Hf3ZrS8 (C2/m) was studied in HSE06@PBE, where its theoretical minimum direct band gap equals 1.776 eV.